Calculated properties

At the r2SCAN meta-GGA level, MoYRa₂O₆ (Fm3̄m, No. 225) (+1.5% biaxial strain in the (001) plane) shows a volume of 15.5 Å³/atom.
At the MS-PBEl level, CoIrNb (P6₃/mmc, No. 194) (+1.2% uniaxial strain along [11-20]) shows a volume of 13.7 Å³/atom.